DFT results

1. SrLi2S2 (P-3m1): vdW-DF3-opt2 harmonic mean of the directional hole effective masses 0.637 m_0, GH 33.27 GPa, Hill Young's modulus EH 80.44 GPa, second-order elastic constant C11 84.81 GPa, second-order elastic constant C12 20.94 GPa
2. InGaAl2P2Sb2 (Pm): HSE06 hybrid DFT maximum zone-centre phonon frequency ω_max of the modelled cell 437.0 cm^-1, energy of mixing ΔE_mix (reference states: GaAlPSb and InAlPSb, both in space group Pmc21) 10.33 meV/atom
3. Ga3AlN3Sb (#8), under biaxial strain of -2.4% in the (001) plane: r2SCAN meta-GGA lattice parameter along the a axis 6.894 Å, lattice parameter b 6.821 Å, cell parameter along the c axis 5.915 Å, theoretical density 5.823 g/cm^3, nearest-neighbor distance averaged over all atoms 2.021 Å, min. Sb–1NN distance 2.431 Å
4. YAu4 (#139): optB86b-vdW (remark: doubtful: it includes the strain energy of another functional's geometry) enthalpy of formation -0.54 eV atom⁻¹
5. NaGeAs (R3m): N12 bulk elastic modulus 35 GPa
6. Hf2ZrCuN (P4/mmm): r2SCAN meta-GGA average DOS within approximately ±0.2 eV of the Fermi level 0.417 states/eV per atom, Drude ħω_p (rms average over x, y and z) 4.131 eV, bare in-plane plasma frequency ωp,ab 4.042 eV, free-carrier plasma energy in the c direction 4.303 eV, ρ0λ averaged over transport directions 15.22 10⁻¹⁶ Ω m², ab-plane ρ × λ 15.66 10⁻¹⁶ Ω m²
7. CsRb2TlCl6 (#146): r2SCAN meta-GGA lattice parameter along the a axis 8.030 Å, cell parameter along the c axis 20.15 Å, theoretical density 3.192 g/cm^3, nearest-neighbor distance averaged over all atoms 2.823 Å
8. CdHgZn2Te2Se2 (#3): DFT (PBEsol) GH 18.80 GPa, Hill Young's modulus EH 50.20 GPa, maximum zone-centre phonon frequency ω_max of the modelled cell 193.4 cm^-1, energy of mixing ΔE_mix (reference states: CdHgZn2Se4 and CdHgZn2Te4, both in space group P-42m) 16.01 meV/atom, Hill-averaged Poisson ratio 0.335, polycrystalline longitudinal elastic wave velocity vl 3.456 km s⁻¹
9. LiRhNiIn (#216): MACE-MPA-0 (machine-learned potential) bulk elastic modulus 107 GPa
10. MgPd2Zn (P4/mmm): r2SCAN+rVV10 average DOS within approximately ±0.2 eV of the Fermi level 0.236 states/eV per atom, average Fermi velocity 10.20 10⁵ m/s
11. Ni3SnN (Pm-3m), +3% biaxial strain in the (111) plane: LAK average volume per atom 12.4 Å3/atom
12. Ti2AlC (#160): r2SCAN+D3(BJ) average volume per atom 13.6 Å3/atom
13. CuBi2MnO6 (C2/m): optB88-vdW (remark: not the ground state) highest spin magnetic moment among all atomic sites 2.622 μB
14. PdNiGe (#129), uniaxially strained by +0.5% along [001]: SevenNet-l3i5 (machine-learned potential) energy relative to the unstrained structure 0.159 meV/atom, applied uniaxial stress (σ > 0 for tension) 0.714 GPa
15. BaSrCa2Sb2O (#107), under biaxial strain of -3.6% in the (001) plane: PBEsol0 calculated direct gap Eg,dir 1.647 eV, energy relative to the unstrained structure 27.87 meV/atom, average in-plane normal stress (+ tensile, − compressive) -4.591 GPa
16. CsSiS3 (#2): HSE06 hybrid DFT (remark: doubtful: the cell's symmetry or starting geometry may have kept it from a lower structure) enthalpy of formation -0.96 eV atom⁻¹